Calculated properties

[r2SCAN+rVV10//rev-vdW-DF2] SiCl3CH3* dissociation to CH3* + SiCl3* on Si-terminated TiSi2 (C54) (111) (remark: the same calculation in rev-vdW-DF2 missed its lab check): activation barrier from the adsorbed reactant = 2.48 eV, energy of the transition state relative to the gas-phase reactant = 2.08 eV
[HSE06 ΔSCF on r2SCAN+rVV10 geometries] Si-terminated (0001) surface of 4H-SiC with one hydrogen atom adsorbed on each terminal Si, N atom (in C6H18HfN3; bonded to 2 C and Hf; one of 3 alike) of the adsorbed product of the step Si-H* + Hf(NMe2)4 → Si-Hf(NMe2)3* + HNMe2, surface coverage 1.02 nm⁻² (remark: not checked against measurements; the product may have lower forms): core-level N 1s binding-energy shift (relative to N bonded to 2 C and Hf in gaseous Hf(NMe2)4) = 0.26 eV
[scalar-relativistic ωB97M-V] single gas-phase pair of neutral Ar and Cr atoms, state: lowest found, energy reference: free atoms (remark: not checked against measurements): interaction energy (3 Å apart) = 0.141 eV
[rev-vdW-DF2] layer of adsorbed SiCl on silicon-terminated NbSi2 (10-12), surface cell area 1.53 nm² (remark: the surface itself rearranges; at best metastable in rev-vdW-DF2): work function (11.1 per nm²) = 5.35 eV, mean Bader charge per adsorbate (11.1 per nm²) = -0.10 e
[r2SCAN with spin–orbit coupling] La3TiBi5 [P63/mcm], r2SCAN structure (remark: without dispersion, so weakly bound layers or chains may lie too far apart): ballistic conductance per area (across the (0001) plane) = 0.264 ×10¹⁵ S/m², ballistic conductance per area (across the (10-10) plane) = 0.101 ×10¹⁵ S/m², ballistic conductance per area (across the (11-20) plane) = 0.104 ×10¹⁵ S/m², ballistic conductance per area (across the (10-11) plane) = 0.235 ×10¹⁵ S/m²
[r2SCAN+rVV10] Cu on S's site in free-standing monolayer 2H-MoS2 (remark: not checked against measurements): formation energy when neutral (from fcc Cu and α-S) = 3.80 eV
[DFT-r2SCAN] t-phase Hf0.5Zr0.5O2 (P42/nmc) with 6.25% Er (cation-site basis) and 1.56% compensating O vacancies (O-site basis), Hf15Zr15Er2O63 SQS supercell, one configuration, matched to the polar phase's (111) plane at +2% biaxial strain, own lowest-energy orientation (remark: the same calculation in r2SCAN+rVV10 missed its lab check; the tetragonal cell is distorted, and is tetragonal only on average; functionals disagree widely): mean static permittivity (at fixed strain) = 35.1, static permittivity normal to the film (at fixed strain, with its fourfold axis at about 55° to the film's normal) = 29.6, lowest principal static permittivity (at fixed strain) = 20.0, middle principal static permittivity (at fixed strain) = 36.4, highest principal static permittivity (at fixed strain) = 48.7
[rev-vdW-DF2//r2SCAN+rVV10] amorphous Al2O3 with 7.2 OH/nm², reaction CoCp(CO)2 → Co(CO)2* + C5H5* (CoCp(CO)2 = dicarbonyl(cyclopentadienyl)cobalt), 1.11 nm² supercell (remark: r2SCAN+rVV10 missed its lab check on barriers; a higher saddle may lie on the way; includes a surface proton's move; one patch of a glass that a learned potential made; other bonds change too; the saddle covers only part of the step; the slab has a lower form): activation barrier (from the adsorbed state) = 2.34 eV